Computed values

Ir5Al6 (No. 71), iridium-193 Mössbauer spectra by r²SCAN -> mean IS (vs. metallic Ir) -0.14 mm/s
CmCuZnP2 (No. 156) by r²SCAN -> solar energy absorption of an opaque layer 57 %, daylight transmission at 10 nm thickness 30 %, width of the energy range where the principal components of Re ε differ in sign 0.00 eV, average interband contribution to Im(ε) in the 800–2500 nm range 6.4
YRuAl (No. 62) by r²SCAN -> width of the energy range where the principal components of Re ε differ in sign 0.00 eV, average interband contribution to Im(ε) in the 800–2500 nm range 40
Ti6Sn2S (P-62m) by r²SCAN -> unscreened Drude plasma energy 2.46 eV, minimum unscreened ħω_p over polarizations 1.66 eV, lowest plasmon energy 18.16 eV, negative of the ratio of the real to the imaginary part of the permittivity at 633 nm 0.19, solar energy absorption of an opaque layer 43 %, daylight transmission at 10 nm thickness 26 %
Li3Pb2Br7 (No. 36) by r²SCAN+rVV10 -> shortest Li–Br bond length 2.47 angstrom, shortest Pb–Br bond length 2.93 angstrom
HgNpVI6 (No. 149) by r²SCAN+U+rVV10 -> magnetization 0.18 T
BaNiAgP (No. 129) by r²SCAN -> EFG Vzz (Ba) -11.1 ×10²¹ V/m², η of the EFG at Ba 0.00, Ba quadrupolar coupling magnitude 63.3 MHz, highest zero-field quadrupole resonance frequency of the Ba nuclei 31.6 MHz, EFG Vzz (Ni) 0.93 ×10²¹ V/m², η of the EFG at Ni 0.00
Rb3Na2PbF9 (No. 164) by r²SCAN -> mh* (ab plane) 5.5 m_e
Ta3V3Rh2 (Pmm2) by r²SCAN -> absorptive part of the interband relative permittivity at 0.5 eV 104, absorptive part of the interband relative permittivity at 0.75 eV 79, absorptive part of the interband relative permittivity at 1 eV 52, absorptive part of the interband relative permittivity at 1.25 eV 52, absorptive part of the interband relative permittivity at 1.5 eV 55, absorptive part of the interband relative permittivity at 2 eV 42
Ca3MgAg8 (No. 160) by r²SCAN -> absorptive part of the interband relative permittivity at 0.5 eV 121, absorptive part of the interband relative permittivity at 0.75 eV 46, absorptive part of the interband relative permittivity at 1 eV 25, absorptive part of the interband relative permittivity at 1.25 eV 12, absorptive part of the interband relative permittivity at 1.5 eV 8.3, absorptive part of the interband relative permittivity at 2 eV 4.7
V2CrPd9 (No. 123) by r²SCAN -> elastic stiffness constant C11 228 GPa, elastic stiffness constant C12 151 GPa, elastic stiffness constant C13 146 GPa, elastic stiffness constant C33 227 GPa, elastic stiffness constant C44 102 GPa, elastic stiffness constant C66 109 GPa
BiMg2O4 (No. 227) by r²SCAN -> total magnetic moment per atom 0.00 Bohr magnetons per atom
Pd5Zn3 (Cmmm) by r²SCAN -> unscreened Drude plasma energy 5.51 eV, minimum unscreened ħω_p over polarizations 5.01 eV, negative of the ratio of the real to the imaginary part of the permittivity at 633 nm 0.41, solar energy absorption of an opaque layer 36 %, daylight transmission at 10 nm thickness 26 %, width of the energy range where the principal components of Re ε differ in sign 0.00 eV
Cu5AlSi2 (No. 55) by r²SCAN -> shortest Cu–Si bond length 2.52 angstrom, shortest Cu–Al bond length 2.57 angstrom
Ca3Au8Si3 (C2/m) by r²SCAN -> absorptive part of the interband relative permittivity at 0.5 eV 83, absorptive part of the interband relative permittivity at 0.75 eV 44, absorptive part of the interband relative permittivity at 1 eV 34, absorptive part of the interband relative permittivity at 1.25 eV 29, absorptive part of the interband relative permittivity at 1.5 eV 23, absorptive part of the interband relative permittivity at 2 eV 17
YbPdF6 (No. 148) by r²SCAN -> Yb 5d orbital occupancy per atom 0.9, centroid of the occupied Yb 5d PDOS (E_VBM = 0) -4.45 eV, Yb 4f orbital occupancy per atom 13.1, centroid of the occupied Yb 4f PDOS (E_VBM = 0) -1.59 eV, Pd 4d orbital occupancy per atom 7.9, centroid of the occupied Pd 4d PDOS (E_VBM = 0) -3.33 eV